Simulation summary

When AgHg2Br5 (Cm) is calculated with r2SCAN+rVV10, the energy separation ΔE to the next valence band is 0.29 eV.
When Y4CoCr3O12 (P-1) is calculated with r2SCAN+U, the stiffness coefficient c11 is 318 GPa, the stiffness coefficient c12 is 164 GPa, the stiffness coefficient c13 is 124 GPa, the stiffness coefficient c22 is 329 GPa, the stiffness coefficient c23 is 132 GPa and the stiffness coefficient c33 is 355 GPa.